compound; symmetry; system; theory; remark; result
monoclinic Hf1 S1 Se7 Ti3; Cm; -; r2SCAN+rVV10; -; density of states within about 0.4 eV of the Fermi level 0.251 states/eV per atom
orthorhombic Ba1 Er2 Ni1 O5; Immm; -; HSEsol; -; net moment 0.89 μB/atom
MgZnSc4Se8; F-43m; -; PBEsol; -; energy of formation -1.49 eV/atom
orthorhombic Al1 B4 Cr2 V1; Pmmm; -; PBEsol+DMFT; -; "largest lasting moment of a d shell in the paramagnet 0.225 μB; largest instantaneous moment of a d shell 1.886 μB; mass enhancement of the quasiparticles 1.267"
tetragonal Cr1 Hf4 N4; I4/m; -; MACE-MPA-0 (machine-learned potential); -; "shear modulus (Hill average) 69.53 GPa; Young's modulus (Hill average) 187.2 GPa; elastic constant C11 250.6 GPa; elastic constant C12 211.6 GPa; elastic constant C13 112.5 GPa; elastic constant C33 469.9 GPa"
Mn2CoPd9; P4/mmm; -; PBEsol+SOC; -; "density of states within about 0.4 eV of the Fermi level 1.071 states/eV per atom; largest spin moment on one atom 3.823 μB; largest orbital moment on one atom, in size 0.116 μB"
YFeNi4; F-43m; -; RPA@PBEsol; doubtful: it includes the strain energy of another functional's geometry; energy of formation -0.22 eV/atom
C7H8O2Te; P-1; +1.5% uniaxial strain along [010]; HSE06+D3; -; "lattice constant a 7.881 Å; lattice constant b 8.150 Å; lattice constant c 8.089 Å; density 2.088 g/cm³; mean distance to the nearest neighbour 1.201 Å; shortest distance from O to its first shell of neighbours 1.236 Å"
tetragonal Au2 Ba2 F2 S1 Te1; P4mm; -; LDA; -; computed band gap 0.54 eV
trigonal Ge3 S2 Te4; P3m1; (0001) in-plane biaxial strain of +1%; rev-vdW-DF2; -; "density of states within about 0.2 eV of the Fermi level 0.766 states/eV per atom; energy relative to the unstrained cell 1.700 meV/atom; mean in-plane stress, positive in tension 0.868 GPa"
Bi1 S3 Sb1; -; two-dimensional crystal; HSE06@PBE; -; ionization energy 6.21 eV
monoclinic Ag2 Al5 Cu2 Ni1; Cm; -; PBEsol; -; volume 14.8 Å³/atom